DFT results

| formula | symmetry | system | functional | remark | result |
|---|---|---|---|---|---|
| FeB-type HfSi | - | (100) surface, slab thickness = 13.8 Å | r2SCAN | - | electronic DOS in a window of about ±0.2 eV centered on the Fermi energy 0.426 states/eV per atom |
| PdTi2Zn | P4/mmm | - | PBE | - | electronic DOS in a window of about ±0.2 eV centered on the Fermi energy 1.046 states/eV per atom; mean magnitude of the group velocity on the Fermi surface 2.723 10⁵ m/s |
| Mg2Zn | - | (001)-cut slab, ~10 Å thick ({0001} of the parent hexagonal lattice), outermost Mg replaced by In | PBE | doubtful | electronic DOS in a window of about ±0.2 eV centered on the Fermi energy 0.413 states/eV per atom |
| Ag3Sn | - | (100) film, about 7 Å thick, with Pd for the outermost Ag | LDA | doubtful | electronic DOS in a window of about ±0.2 eV centered on the Fermi energy 0.367 states/eV per atom |
| Li2MoO4V | C2/m | (010) surface, slab thickness = 4.1 Å | PBEsol | - | electronic DOS in a window of about ±0.2 eV centered on the Fermi energy 0.220 states/eV per atom; spin polarization near the Fermi level 22.72 % |
| In3AsSb2 | P-3m1 | (11-20) surface, 6.2 Å film | r2SCAN | doubtful | electronic DOS in a window of about ±0.2 eV centered on the Fermi energy 0.619 states/eV per atom |
| B20 MnSi | - | (001) surface, slab thickness = 4.5 Å | r2SCAN | - | electronic DOS in a window of about ±0.2 eV centered on the Fermi energy 0.437 states/eV per atom; spin polarization near the Fermi level -16.30 %; largest atomic spin magnetic moment 3.206 Bohr magnetons |
| C3ScZr2 | I4/mmm | (001) surface, slab thickness = 6.9 Å | PBEsol | - | electronic DOS in a window of about ±0.2 eV centered on the Fermi energy 0.467 states/eV per atom |
| Ge2Ni2Y | I4/mmm | - | PBE | - | electronic DOS in a window of about ±0.2 eV centered on the Fermi energy 0.677 states/eV per atom |
| hR3-CaSi2 | - | (11-20) surface, slab thickness = 5.7 Å | WC | - | electronic DOS in a window of about ±0.2 eV centered on the Fermi energy 0.459 states/eV per atom |
| NaFeAs | P4/nmm | - | r2SCAN | doubtful | electronic DOS in a window of about ±0.2 eV centered on the Fermi energy 0.462 states/eV per atom |
| Fe3Ni2Pt | Cmmm | (100) surface, slab thickness = 5.5 Å | LDA | - | electronic DOS in a window of about ±0.2 eV centered on the Fermi energy 1.071 states/eV per atom; spin polarization near the Fermi level -62.59 %; largest atomic spin magnetic moment 3.159 Bohr magnetons |
| C2PTa | P3m1 | two-dimensional structure, 1 monolayer | PBE+D3(BJ) | - | electronic DOS in a window of about ±0.2 eV centered on the Fermi energy 0.265 states/eV per atom |
| L12 Ir3Sc | - | (111) surface, slab thickness = 6.7 Å | r2SCAN | - | electronic DOS in a window of about ±0.2 eV centered on the Fermi energy 0.859 states/eV per atom |
| Nb2W3 | C2/m | (110) surface, slab thickness = 12.8 Å | AM05 | - | electronic DOS in a window of about ±0.2 eV centered on the Fermi energy 0.656 states/eV per atom |
| tetragonal BaFe2As2 | I4/mmm | (101) surface, 3.7 Å film | PBEsol | doubtful | electronic DOS in a window of about ±0.2 eV centered on the Fermi energy 0.861 states/eV per atom |
| orthorhombic Ni3Ta | - | (001) surface, slab thickness = 9.1 Å | PBE | - | electronic DOS in a window of about ±0.2 eV centered on the Fermi energy 0.627 states/eV per atom |
| Ge4Pt | P4/nbm | (101) surface, slab thickness = 7.6 Å | AM05 | - | electronic DOS in a window of about ±0.2 eV centered on the Fermi energy 0.299 states/eV per atom |
| fluorite-type CoSi2 | Fm-3m | (110) surface, 7.5 Å film | r2SCAN | - | electronic DOS in a window of about ±0.2 eV centered on the Fermi energy 0.591 states/eV per atom |
| CuO | P42/mmc | (101) surface, 10.2 Å film | PBEsol | - | electronic DOS in a window of about ±0.2 eV centered on the Fermi energy 0.625 states/eV per atom |
| C5Hf4Nb | I4/mmm | (110) surface, slab thickness = 6.9 Å | rev-vdW-DF2 | - | electronic DOS in a window of about ±0.2 eV centered on the Fermi energy 0.155 states/eV per atom |
| CoPW | Pnma | (001) surface, slab thickness = 6.7 Å | r2SCAN | doubtful: the average over energy may be far from the value at the Fermi level itself, and can even change the other way | electronic DOS in a window of about ±0.2 eV centered on the Fermi energy 0.596 states/eV per atom |
| ZrTe2 | P-3m1 | - | LDA | - | electronic DOS in a window of about ±0.2 eV centered on the Fermi energy 0.342 states/eV per atom; mean magnitude of the group velocity on the Fermi surface 5.346 10⁵ m/s |
| Al2CoNi | P4/mmm | (110) surface, slab thickness = 7.9 Å | LDA | - | electronic DOS in a window of about ±0.2 eV centered on the Fermi energy 0.585 states/eV per atom |